Simulation summary

[rev-vdW-DF2 on r2SCAN+rVV10 geometries] organosilicate glass (SiCOH) with CH3/Si = 2/3 (Si27C18O45H54 model), reaction Si-CH3 + H2 → Si-H + CH4 of one molecule with one Si-CH3 bond, mean value for 3 representative bonds (remark: barely checked against measurements; the glass is a bond-switching model; probably about 0.2 eV too low, to judge by coupled cluster on molecules): TS energy (relative to the isolated molecule and bare glass) = 2.95 eV, E_TS − E(lowest state of the molecule beside the bond) = 3.05 eV
[HSE06 ΔSCF on r2SCAN+rVV10 geometries] clean α-Al2O3(0001), C atom (in CH3; bonded to 3 H, and to Al of the surface; one of 2 alike) of reacted AlMe3 (split into CH3Al (on O) and 2 × CH3 (on Al)), θ = 0.73 nm⁻² (remark: its lab check passed, but had no case like this; other products may be lower): BE(C 1s) relative to E_vac of the surface prior to adsorption (single-line experimental calibration) = 287.65 eV
[CCSD(T)//PBE0-D3(BJ)] gas-phase reaction SiMe3(NHtBu) → SiMe3(NH2) + Me2C=CH2 (remark: not checked against measurements): one-step activation enthalpy at 298 K = 296.6 kJ mol⁻¹
[RPBE] C2H2 adsorbed on the bare (111) facet of Rh, molecular adsorption, coverage 1.01 nm⁻² (remark: the same calculation in r2SCAN+rVV10 missed its lab check): E_slab+ads − E_slab − E_ads,free = -2.12 eV
[PBE0-D3(BJ)//ωB97X-D3(BJ)] the gas-phase dissociative ionization e⁻ + ZrCl3(OPh) → ZrCl3 + OPh⁺ + 2 e⁻ (remark: not checked against measurements): thermodynamic threshold energy at 0 K = 12.83 eV
[r2SCAN+rVV10] bare molybdenum(110), reaction [C6H5N]H* + AlEt3 → [C6H5N]AlEt2* + C2H6 (AlEt3 = triethylaluminium) at a full inhibitor layer of aniline (bound by aniline → C6H6N* + ½ H2; 2.6 per nm²), A = 1.54 nm² per cell (remark: not checked against measurements): transition-state energy relative to the separated reactants = 0.03 eV, activation energy from the adsorbed state = 1.16 eV, adsorbed-product state energy with respect to the isolated reactants = -1.47 eV, energy of the separated products relative to the separated reactants = -1.20 eV
[rev-vdW-DF2] C2H5 on Ir(111), in-plane cell area 1.03 nm²: work function at a coverage of 1.0 per nm² = 5.36 eV, average Bader charge per adsorbate at a coverage of 1.0 nm⁻² = -0.06 e, work function at a coverage of 1.9 per nm² = 5.08 eV, average Bader charge per adsorbate at a coverage of 1.9 nm⁻² = -0.08 e, work function at a coverage of 2.9 per nm² = 4.87 eV, average Bader charge per adsorbate at a coverage of 2.9 nm⁻² = -0.09 e
[RPBE//rev-vdW-DF2] SiCl3N(CH3)2* → N(CH3)2* + SiCl3* on the Si-terminated TiSi(210) surface (b < c < a) (remark: not checked against measurements): energy change of the surface reaction, each species adsorbed on its own = -0.51 eV
[PBEsol + transition-state theory with r2SCAN vibrations] the Cu adatom on Al/Cu-terminated D513 Cu2Al3(11-20), ideal cut (remark: the same calculation in r2SCAN missed its lab check on pure metals' adatoms; this ideal face wouldn't be stable in equilibrium; the path runs obliquely to this direction): log₁₀(D_∥ / cm² s⁻¹) of the defect at 300 °C, parallel to [001] = -16.5
[DFT-r2SCAN] amorphous InGaZnO4 generated with a cooling rate of 3 K/ps, O atom (bonded to 2 In and 1 Zn; 3.03 Å from the defect) at an O vacancy holding one H (charge +1; as H on metal; the missing O was bonded to 2 In and 1 Ga; nearest metals Ga at 1.8 Å, In at 2.0 Å, In at 2.4 Å, Zn at 3.2 Å and Zn at 3.3 Å) (remark: not checked against measurements; a learned potential made the glass; without the cell's charged background, about 0.2 eV higher per unit of positive charge; with the core hole its sign may differ): O 1s XPS binding energy shift (initial-state approximation) referenced to the mean of all O sites in the defect-free film = -0.04 eV, initial-state O 1s core-level binding energy shift relative to the same atom in the defect-free structure = 0.37 eV
[ωB97M-V//ωB97X-D3(BJ)] gaseous ZrCpH, name: (cyclopentadienyl)hydridozirconium (remark: not checked against measurements): vertical ionization energy = 6.05 eV, first adiabatic ionization energy = 5.94 eV, VEA = 0.35 eV
[transition-state theory on optB88-vdW//r2SCAN+rVV10 (no better than guessing on published processes)] Ge(100) (bare, buckled dimers, p(2×2)) vs. SiO2 (amorphous, 4.1 OH nm⁻²), initial uptake of SiH3Cl with no inhibitor, precursor pressure of 10 Pa (remark: r2SCAN+rVV10 missed its lab check on sticking probabilities; first steps on ideal surfaces, not a film's selectivity; one patch of a glass that a learned potential made; the limits are for a further step that takes 1 s or no time; the slab has a lower form; this approach missed its lab check on selectivity): lower bound of the common logarithm of the bare Ge to SiO2 uptake-rate ratio at T = 400 °C = 1.5, lower bound of the common logarithm of the bare Ge to SiO2 uptake-rate ratio at T = 500 °C = -0.1, lower bound of the common logarithm of the bare Ge to SiO2 uptake-rate ratio at T = 600 °C = -1.4, upper limit at 400 °C of log10(uptake rate on bare Ge / uptake rate on SiO2) = 4.2, upper limit at 500 °C of log10(uptake rate on bare Ge / uptake rate on SiO2) = 3.7, upper limit at 600 °C of log10(uptake rate on bare Ge / uptake rate on SiO2) = 3.3
[ωB97M(2)//PBE0-D3(BJ)] the gas-phase reaction MnCp(CO)2(PMe3) → MnCp(CO)2 + PMe3 (remark: this method missed its lab check; far from the other functionals; a ground state's spin is unsure): bond dissociation enthalpy at 298 K = 326.5 kJ mol⁻¹
[one-shot HSE06 on r2SCAN+rVV10 orbitals and geometries] slab model of the monoclinic ZrO2 (111) surface (P21/c, free-standing, 5 cation layers), under -3% biaxial strain, clean surfaces (remark: not checked against measurements; the k-mesh can miss a band edge): average bulk-based EA of the two surfaces = 2.55 eV
[RPBE//rev-vdW-DF2] HI* + Cl* → HCl* + I* on Ru(0001) (7.9 Cl/nm² precoverage), in-plane cell area 1.02 nm² (remark: not checked against measurements; an adsorbed state may be short-lived): energy change of the surface reaction, each species adsorbed on its own = -0.34 eV
[DFT-HSE06] 4H-silicon carbide (space group P63mc, #186), Ni interstitial defect, 4H polytype, charge +2, spin 1, about C3v symmetry, nucleus: Si with 4 C at 1.85 to 1.94 Å and 1 Ni at 2.56 Å, 2.56 Å from the atom with the most spin, mean of 3 alike (remark: the isotropic part lacks core polarization): Si-29 contact hyperfine constant = -3.71 MHz, ²⁹Si dipolar hyperfine coupling T (A∥ = a_iso + 2T) = -0.96 MHz